1. CoPt3 [P4/mmm]: DFT (PBEsol) (remark: doubtful) magnetocrystalline anisotropy (positive for an easy axis) 0.480 meV/atom, magnetocrystalline anisotropy per volume (positive for an easy axis) 5.499 MJ/m³ [lab value: Co0.25Pt0.75 (alloy, disordered fcc, Fm-3m): magnetic anisotropy constant 0.25 MJ/m³ (perpendicular anisotropy energy, (111)-textured 200 Å-class film grown at 200 °C on Pt underlayer)]
2. BaCaAsBr [R-3m]: DFT (PBEsol) lowest optical phonon at the zone centre (negative if imaginary) 46.90 cm⁻¹, mean electronic relative permittivity 5.573, long-wavelength refractive index (mean over directions) 2.361, birefringence (extraordinary less ordinary index) -0.116
3. hexagonal ordered GaTe$_{0.25}$Se$_{0.75}$ [P6$_3$mc], uniaxially strained by +0.5% along [1$\bar{1}$00]: r2SCAN+D4 mean electron mass 0.12 electron masses
4. tetragonal Y$_2$NP [P4/nmm], 2 GPa: DFT (PBEsol) volume 19.2 Å³ per atom
5. orthorhombic Al$_2$Au$_2$InP$_5$ [C222$_1$], same cell size and shape as InGa$_2$Al$_2$P$_5$: optPBE-vdW calculated band gap 0.00 eV
6. monoclinic ordered Ta$_{0.5}$Nb$_{0.5}$BiP [Pm]: DFT (PBEsol) bulk modulus 89 GPa
7. tetragonal Pt$_5$W [P4/mmm], 20 GPa: vdW-DF3-opt1 calculated band gap 0.00 eV
8. rhombohedral TiMn$_2$NiO$_6$ [R3]: DFT (PBEsol) lowest optical phonon at the zone centre (negative if imaginary) 174.6 cm⁻¹
9. Ba2In3GaO8 [P3]: DFT (PBEsol) mean electron mass 0.28 electron masses
10. YRu [Pm-3m], -0.75% uniaxial strain along [111]: AM05 volume 18.8 Å³ per atom
11. Cu4O3 [I41/amd], +1.5% uniaxial strain along [100], other dimensions held: PBEsol+DMFT largest lasting moment of a d shell in the paramagnet 0.848 μB, largest instantaneous moment of a d shell 0.948 μB
12. orthorhombic ScMg$_2$SbN$_4$ [Pmn2$_1$]: hybrid DFT (HSE06) calculated band gap 3.64 eV